DFT results

According to HSE06, the (100) surface of Li4P2O8·4H2O in P21/c (ending in H over LiO, from the bulk band edges) has an electron affinity of 0.70 eV.

According to r²SCAN, a (1 0 1)-oriented surface of BaSrTi2O6 in P4/mmm (half a plane of BaO termination above TiO2, from the bulk band edges) has an electron affinity of 3.45 eV.